{"formula": "Ir2PdPtO8", "sg": "Immm", "xc": "HSE06", "remark": "doubtful: the cell and its end members may not have kept one structure", "E_mix (ref. IrPdO4 and IrPtO4, both Cmmm) [meV atom⁻¹]": 27.36}